Within HSE06, a randomly substituted solid solution of Cu1.5Ag0.5CdSiS4 (space group Pmn21) is found to have a computed band gap of 2.26 eV.